| Formula | Symmetry | System | Theory | Remark | Result |
|---|---|---|---|---|---|
| YScN2 | R-3m | Mo on Y's site | a hydrogen-like model (on r2SCAN's band mass) | a hydrogen-like estimate | donor level below the CBM (HSE06) 0.00 eV; HSE06 energy separation between the deepest defect level and the nearest band edge 0.01 eV |
| ZnBe3Te4 | P-43m | I on Te's site | the study of a defect in HSE06 (with r2SCAN's lattice and size correction) | - | donor level below the CBM (HSE06) 0.24 eV; defect acceptor charge transition level (CTL) relative to EV from the HSE06 hybrid functional 2.45 eV; HSE06 energy separation between the deepest defect level and the nearest band edge 0.24 eV |
| Ag2 Cd1 S3 Si1 Te1 | Cm, no. 8 | Ag-site Pd | the study of a defect in HSE06 (with r2SCAN's lattice and size correction) | - | donor level below the CBM (HSE06) 1.43 eV; defect acceptor charge transition level (CTL) relative to EV from the HSE06 hybrid functional 1.09 eV; HSE06 energy separation between the deepest defect level and the nearest band edge 0.45 eV |
| O12 Sc4 Ti3 | P1̄, no. 2 | interstitial Li | the study of a defect in HSE06 (with r2SCAN's lattice and size correction) | - | donor level below the CBM (HSE06) 0.91 eV; HSE06 energy separation between the deepest defect level and the nearest band edge 0.91 eV |
| Al2 O4 Sr1 | P6₃, no. 173 | Sr-site In | the study of a defect in HSE06 (with r2SCAN's lattice and size correction) | - | donor level below the CBM (HSE06) 1.95 eV; defect acceptor charge transition level (CTL) relative to EV from the HSE06 hybrid functional 3.89 eV; HSE06 energy separation between the deepest defect level and the nearest band edge 1.95 eV |
| O5 Sc2 Ti1 | Cmc2₁, no. 36 | Ti vacancy defect | the study of a defect in HSE06 (with r2SCAN's lattice and size correction) | - | donor level below the CBM (HSE06) 3.70 eV; defect acceptor charge transition level (CTL) relative to EV from the HSE06 hybrid functional 1.73 eV; HSE06 energy separation between the deepest defect level and the nearest band edge 2.41 eV |
| ordered GeSe₀.₂₅S₀.₇₅ | P1̄, no. 2 | Ge-site In | the study of a defect in HSE06 (with r2SCAN+rVV10's lattice and size correction) | - | donor level below the CBM (HSE06) 1.15 eV; defect acceptor charge transition level (CTL) relative to EV from the HSE06 hybrid functional 0.64 eV; HSE06 energy separation between the deepest defect level and the nearest band edge 0.64 eV |
| ordered Sn₀.₇₅Ge₀.₂₅O₂ | Immm, no. 71 | Sn-site Sb | a hydrogen-like model (on r2SCAN's band mass) | a hydrogen-like estimate | donor level below the CBM (HSE06) 0.02 eV; HSE06 energy separation between the deepest defect level and the nearest band edge 0.02 eV |